DFT results

CsHfPS5 in P-1, triclinic by r2SCAN+rVV10 => volume 27.2 Å³ per atom
SrPdZn in Pnma, orthorhombic by DFT-r2SCAN => volume 22.2 Å³ per atom
Ta5GaSi2 in I4/mcm, tetragonal by DFT-r2SCAN => volume 16.1 Å³ per atom
Cs6SnCl8 in R-3, rhombohedral by r2SCAN+rVV10 => volume 37.5 Å³ per atom
K2NaZnB5O10 in C2/c, monoclinic by DFT-r2SCAN => volume 12.9 Å³ per atom
Ca3Pt2Zn3 in Pnma, orthorhombic by DFT-r2SCAN => volume 21.7 Å³ per atom
Y2Rh5ZnGe2 in P4/mbm, tetragonal by DFT-r2SCAN => volume 16.5 Å³ per atom
ZrNi2B2 in I4/mmm, tetragonal by DFT-r2SCAN => volume 10.3 Å³ per atom
HfTi2Pd in P4mm, tetragonal by DFT-r2SCAN => volume 17.4 Å³ per atom
Y3Pt7Ge2 in Cmmm, orthorhombic by DFT-r2SCAN => volume 18.6 Å³ per atom
Cr2Ti3Sn(PO4)6 in P1, triclinic by r2SCAN+U => volume 12.6 Å³ per atom
Co2IrPt in R-3m, rhombohedral by DFT-r2SCAN => volume 13.1 Å³ per atom